Calculated properties

crystal, symmetry, functional, Hill-averaged shear modulus GH [GPa], Hill Young's modulus EH [GPa], elastic stiffness constant C11 [GPa], elastic stiffness constant C12 [GPa], elastic stiffness constant C13 [GPa], elastic stiffness constant C33 [GPa]
indium aluminum oxide InAl3O6, R3, MACE-MPA-0 (machine-learned potential), 109.0, 277.3, 382.7, 153.5, 105.4, 338.7